* V_O–H complex near the a-Al2O3/bixbyite In2O3(001) interface, distance from interface 1 into the amorphous Al2O3: 5.2 Å: TASK (remark: one site in one model; one charge is only metastable; the passivant doesn't stay bonded at the defect; the defect moves or rebonds away from this site; includes a wider rearrangement of the stack; its depth differs with its charge; the same calculation in HSE06 missed its lab check) +3/+2 transition level above the VBM of bixbyite In2O3 5.57 eV